Computed values

When Li on Al's site next to Sc on Al's site in wurtzite AlN (P63mc) (charge 0, spin 1, about Cs symmetry, nucleus: Al with 4 N at 1.87 to 1.88 Å, 1.88 Å from the atom with the most spin, mean of 2 alike) is calculated with r2SCAN on HSE06 geometries (remark: the isotropic part lacks core polarization), the ²⁷Al Fermi contact coupling A_iso is -13.3 MHz and the axial part b of the aluminum-27 hyperfine interaction (A∥ = A_iso + 2b) is 0.34 MHz. When Mo on Al's site in α-Al2O3 (R-3c) (charge -1, spin 1, about C3 symmetry, nucleus: Al with 6 O at 1.80 to 2.00 Å, 3.29 Å from the atom with the most spin, mean of 3 alike) is calculated with PBEsol on HSE06 geometries (remark: the isotropic part lacks core polarization), the ²⁷Al Fermi contact coupling A_iso is 8.57 MHz and the axial part b of the aluminum-27 hyperfine interaction (A∥ = A_iso + 2b) is 0.64 MHz.